RPBE predicts that a single Ti adatom at an A step (with a square microfacet) of Pt(111) (remark: the same calculation in r2SCAN+rVV10 missed its lab check on barriers) has a hopping barrier on the upper terrace of 0.196 eV, a hopping barrier along the step's foot of 0.796 eV, a barrier for descending the step by a hop, from its upper edge of 0.797 eV, a Ehrlich-Schwoebel barrier by a hop (descent saddle less terrace saddle) of 0.630 eV, a barrier for descending the step by exchange, from its upper edge of 0.090 eV and a Ehrlich-Schwoebel barrier by exchange (descent saddle less terrace saddle) of -0.077 eV.

r2SCAN+rVV10 predicts that a single Cr adatom at an A step (with a square microfacet) of Cu(111) (remark: this method missed its lab check on barriers) has a hopping barrier on the upper terrace of 0.039 eV, a hopping barrier along the step's foot of 0.195 eV, a barrier for descending the step by a hop, from its upper edge of 0.592 eV, a Ehrlich-Schwoebel barrier by a hop (descent saddle less terrace saddle) of 0.598 eV, a barrier for descending the step by exchange, from its upper edge of 0.541 eV and a Ehrlich-Schwoebel barrier by exchange (descent saddle less terrace saddle) of 0.547 eV.